compound & space group & system & theory & remark & result \\
\hline
NbW$_2$MoTe$_8$ & #25 & - & sX-LDA & doubtful: the average over energy may be far from the value at the Fermi level itself, and can even change the other way & density of states N(E) averaged over approximately E$_F$ ± 0.4 eV 0.285 states/eV per atom \\
NbW$_3$S$_8$ & #6 & S-site Cl (site 7 of 8), sublattice concentration 1/32 & HSE06+D3(BJ) & - & density of states N(E) averaged over approximately E$_F$ ± 0.4 eV 0.169 states/eV per atom \\
Hf2Ti2VSe10 & - & As substituting for Se (next to 1 Hf and 2 Ti) in a sheet, 10% As & DFT-PBEsol & - & density of states N(E) averaged over approximately E$_F$ ± 0.4 eV 0.423 states/eV per atom; spin polarization around the Fermi energy 17.14 %; M$_{tot}$ per cell 0.728 μB; largest atomic spin magnetic moment 0.686 μB \\
A15 Mo3Sn & Pm-3n & Cu substituting for Mo, 1 in 24 & DFT (r2SCAN) & - & density of states N(E) averaged over approximately E$_F$ ± 0.4 eV 0.570 states/eV per atom \\